Computed values

Within DFT-r2SCAN, trigonal YLa2O3 (space group #164) is found to have a resistivity at 300 K of a square wire 8 nm wide in r2SCAN, with any correction for spin-orbit coupling of 62.6 μΩ cm, a Drude lifetime of the electrons at 300 K in r2SCAN, with any correction for spin-orbit coupling of 4.5 fs, a phonon-limited resistivity at 77 K by Ziman's formula of 7.51 μΩ cm, a plasma energy in r2SCAN, with any correction for spin-orbit coupling of 4.69 eV, a rise of the phonon-limited resistivity with temperature at 300 K in r2SCAN, with any correction for spin-orbit coupling of 0.374 % per K and a ratio of the highest to the lowest resistivity by direction in r2SCAN, with any correction for spin-orbit coupling of 1.03.
tetragonal CuNaGe (space group #139) was studied in DFT-r2SCAN, where its resistivity at 300 K of a square wire 8 nm wide in r2SCAN, with any correction for spin-orbit coupling equals 14.1 μΩ cm, its Drude lifetime of the electrons at 300 K equals 17.3 fs, its phonon-limited resistivity at 77 K by Ziman's formula in r2SCAN, with any correction for spin-orbit coupling equals 2.62 μΩ cm, its plasma energy in r2SCAN equals 4.63 eV, its rise of the phonon-limited resistivity with temperature at 300 K in r2SCAN, with any correction for spin-orbit coupling equals 0.348 % per K and its ratio of the highest to the lowest resistivity by direction in r2SCAN, with any correction for spin-orbit coupling equals 31.21.